At the r2SCAN with half a core hole level, an O atom (neighbours Zn at 1.91 Å (which has 4 O), Zn at 1.96 Å (3 O), Zn at 2.03 Å (4 O), In at 2.16 Å (5 O); 2.51 Å from the defect) at an O vacancy (charge 0; the missing O was bonded to 1 In and 3 Zn; nearest metals Zn at 1.7 Å, Zn at 1.7 Å, Zn at 1.7 Å, In at 2.5 Å and In at 3.4 Å) in a-InZnO (In:Zn = 1:5) (1 eV broadening, energy scale calibrated to ZnO's measured peak) (remark: such values missed their lab check; a learned potential made the glass) shows an onset of the O K-edge absorption (where the cross-section reaches 0.25 Mb) of 531.55 eV, a centroid of the O K-edge absorption (over 528 to 548 eV) of 538.78 eV, a peak energy of the O K-edge absorption (1st of 2 peaks) of 535.2 eV and a peak energy of the O K-edge absorption (2nd of 2 peaks) of 537.7 eV. According to r2SCAN with a full core hole, an O atom (neighbours Ga at 2.04 Å (which has 5 O), In at 2.15 Å (6 O), In at 2.18 Å (6 O), In at 2.22 Å (6 O)) in amorphous In-Ga oxide (In:Ga = 3:1) (defect-free, quenched sample 5, 1 eV broadening, energy scale calibrated to ZnO's measured peak) (remark: such values missed their lab check; a learned potential made the glass) has an onset of the O K-edge absorption (where the cross-section reaches 0.25 Mb) of 531.81 eV, a centroid of the O K-edge absorption (over 528 to 548 eV) of 538.52 eV, a peak energy of the O K-edge absorption (1st of 3 peaks) of 533.6 eV, a peak energy of the O K-edge absorption (2nd of 3 peaks) of 537.5 eV and a peak energy of the O K-edge absorption (3rd of 3 peaks) of 539.9 eV. At the r2SCAN with a full core hole level, an O atom (neighbours Ga at 1.85 Å (which has 4 O), Zn at 1.98 Å (5 O), In at 2.07 Å (4 O)) in amorphous In-Ga-Zn oxide (In:Ga:Zn = 2:3:1) (defect-free, quenched sample 2, 1 eV broadening, energy scale calibrated to ZnO's measured peak) (remark: such values missed their lab check; a learned potential made the glass) shows an onset of the O K-edge absorption (where the cross-section reaches 0.25 Mb) of 532.20 eV, a centroid of the O K-edge absorption (over 528 to 548 eV) of 538.38 eV, a peak energy of the O K-edge absorption (1st of 3 peaks) of 533.9 eV, a peak energy of the O K-edge absorption (2nd of 3 peaks) of 537.6 eV and a peak energy of the O K-edge absorption (3rd of 3 peaks) of 542.0 eV. According to r2SCAN with a full core hole, an O atom (neighbours Zn at 2.01 Å (which has 5 O), In at 2.11 Å (5 O), In at 2.17 Å (6 O), In at 2.26 Å (6 O)) in amorphous mixed oxide of indium, gallium and zinc in the atomic proportions 3:2:1 (defect-free, quenched sample 6, 1 eV broadening, energy scale calibrated to ZnO's measured peak) (remark: such values missed their lab check; a learned potential made the glass) has an onset of the O K-edge absorption (where the cross-section reaches 0.25 Mb) of 531.50 eV, a centroid of the O K-edge absorption (over 528 to 548 eV) of 538.58 eV, a peak energy of the O K-edge absorption (1st of 3 peaks) of 533.1 eV, a peak energy of the O K-edge absorption (2nd of 3 peaks) of 538.1 eV and a peak energy of the O K-edge absorption (3rd of 3 peaks) of 544.4 eV. At the r2SCAN with a full core hole level, an O atom (neighbours Ga at 1.88 Å (which has 4 O), Ga at 1.91 Å (4 O), In at 2.14 Å (5 O)) in a-InGaO (In:Ga = 1:5) (defect-free, quenched sample 8, 1 eV broadening, energy scale calibrated to ZnO's measured peak) (remark: such values missed their lab check; a learned potential made the glass) shows an onset of the O K-edge absorption (where the cross-section reaches 0.25 Mb) of 532.61 eV, a centroid of the O K-edge absorption (over 528 to 548 eV) of 538.39 eV, a peak energy of the O K-edge absorption (1st of 2 peaks) of 534.3 eV and a peak energy of the O K-edge absorption (2nd of 2 peaks) of 538.0 eV. According to LAK with a full core hole on r2SCAN geometries, an O atom (neighbours Zn at 1.91 Å (which has 4 O), In at 2.07 Å (4 O), In at 2.20 Å (5 O); 2.87 Å from the defect) at an O vacancy (charge 0; the missing O was bonded to 3 In; nearest metals In at 1.8 Å, In at 1.9 Å, In at 2.3 Å, Ga at 3.2 Å and Zn at 3.6 Å) in underdense amorphous InGaZnO4 of density 4.75 g/cm³ (1 eV broadening, energy scale calibrated to ZnO's measured peak) (remark: such values missed their lab check; a learned potential made the glass) has an onset of the O K-edge absorption (where the cross-section reaches 0.25 Mb) of 530.44 eV, a centroid of the O K-edge absorption (over 528 to 548 eV) of 538.23 eV, a peak energy of the O K-edge absorption (1st of 3 peaks) of 534.4 eV, a peak energy of the O K-edge absorption (2nd of 3 peaks) of 538.5 eV and a peak energy of the O K-edge absorption (3rd of 3 peaks) of 543.2 eV. At the r2SCAN with half a core hole level, an O atom (neighbours Zn at 1.83 Å (which has 3 O), Zn at 2.07 Å (4 O), Zn at 2.08 Å (4 O), Zn at 2.09 Å (4 O); 2.38 Å from the defect) at an O vacancy (charge +2; the missing O was bonded to 1 In and 3 Zn; nearest metals Zn at 2.1 Å, Zn at 2.3 Å, In at 2.6 Å, Zn at 2.9 Å and Zn at 2.9 Å) in a-InZnO (In:Zn = 1:2) (1 eV broadening, energy scale calibrated to ZnO's measured peak) (remark: such values missed their lab check; a learned potential made the glass) shows an onset of the O K-edge absorption (where the cross-section reaches 0.25 Mb) of 531.32 eV, a centroid of the O K-edge absorption (over 528 to 548 eV) of 538.52 eV, a peak energy of the O K-edge absorption (1st of 3 peaks) of 534.5 eV, a peak energy of the O K-edge absorption (2nd of 3 peaks) of 537.6 eV and a peak energy of the O K-edge absorption (3rd of 3 peaks) of 543.3 eV. At the LAK with a full core hole on r2SCAN geometries level, an O atom (of a hydroxyl; neighbours In at 2.09 Å (which has 5 O), In at 2.16 Å (6 O); H at 0.986 Å; 0.99 Å from the defect) at interstitial H (charge +1; as a hydroxyl; nearest metals Ga at 2.4 Å, In at 2.5 Å, In at 2.5 Å, Zn at 2.7 Å and Ga at 2.9 Å) in amorphous mixed oxide of indium, gallium and zinc in the atomic proportions 1:3:2 (1 eV broadening, energy scale calibrated to ZnO's measured peak) (remark: such values missed their lab check; a learned potential made the glass) shows an onset of the O K-edge absorption (where the cross-section reaches 0.25 Mb) of 532.84 eV, a centroid of the O K-edge absorption (over 528 to 548 eV) of 539.36 eV, a peak energy of the O K-edge absorption (1st of 4 peaks) of 533.9 eV, a peak energy of the O K-edge absorption (2nd of 4 peaks) of 537.8 eV, a peak energy of the O K-edge absorption (3rd of 4 peaks) of 539.8 eV and a peak energy of the O K-edge absorption (4th of 4 peaks) of 545.5 eV.